Calculated properties

[r²SCAN] wurtzite LaN: elastic constant C33 = 81.16 GPa, elastic constant C44 = 40.17 GPa, Poisson's ratio (Hill average) = 0.391, longitudinal speed of sound in a polycrystal = 4.487 km/s, transverse speed of sound in a polycrystal = 1.900 km/s, elastic Debye temperature = 228.5 K [expt.: LaN (B1, Fm-3m): Debye temperature = 300 K (calorimetric, computed per mole of metal atoms, not per mole of all atoms, low-temperature specific heat)]
[r²SCAN] HfPbO3 (I4/mcm): formation energy = -2.85 eV/atom
[GGA-PBE] D8m W5Si3: calculated band gap = 0.00 eV [expt.: band gap = 0 eV (a metal, no gap)]
[GGA-PBE] K3SbTe4 (R3c), under uniaxial strain of -0.8% in the [11-20] direction: lattice constant c = 14.84 Å, density = 3.830 g/cm³, mean distance to the nearest neighbour = 3.052 Å, shortest distance from Te to its first shell of neighbours = 2.765 Å, longest distance from Te to its first shell of neighbours = 2.773 Å, mean transverse strain = 0.332 %
[GGA-PBE] BiInS3, sheet: ionization potential = 6.49 eV
[AM05] GeSi2O6 (C2) (remark: doubtful): hole mass (harmonic mean over directions) = 3.464 m_e
[GGA-PBE] GaLuO3 (P63/mmc), (11-20) plane strained biaxially by -1.6%: volume = 11.9 Å³/atom
[GGA-PBEsol] LaAg2 (Imma): density of states within about 0.2 eV of the Fermi level = 0.812 states/eV per atom